Compound, Symmetry, Case, Theory, Remark, Surface energy per unit area [J/m^2]
SnGeO₄(100) surface, Cmmm, film 12.9 angstroms in thickness, PBE+D3, doubtful: it includes the strain energy of another functional's geometry, 1.23
In5PAs4, I-4, "(100) surface, 19.1 Å film", r2SCAN+rVV10, doubtful: it includes the strain energy of another functional's geometry, 1.02